Computed values

Task: estimate the harmonic transition-state theory on rev-vdW-DF2 result for the reaction BH2I* → BHI* + H* on Mo(111) (remark: this method missed its lab check on barriers; the path may rise further; only an estimate, as no saddle converged; a reactant or product has no intact minimum; further bonds break past the saddle).
Answer: decadic logarithm of the forward rate coefficient in s⁻¹ at 200 °C 12.1, decadic logarithm of the forward rate coefficient in s⁻¹ at 300 °C 12.2, decadic logarithm of the forward rate coefficient in s⁻¹ at 400 °C 12.2 and log10 of the reactive sticking coefficient at 300 °C 0.0

Q: What does r²SCAN-D4/SMD//B3LYP-D4 give for the aqueous oxidation of the Si-As bond of SiH2(OH)-AsH2 (a cluster model of arsenic-doped silicon) by peracetic acid with HF (3 further explicit waters, etchant at 1 mol/L, its parts already together, an alternative to the lowest path found, multistep oxidation) (remark: this method missed its lab check; rough, as a constrained structure stands in for a saddle)?
A: The ΔG‡(25 °C, largest rise from reactants or any earlier minimum) is 41.7 kJ mol⁻¹.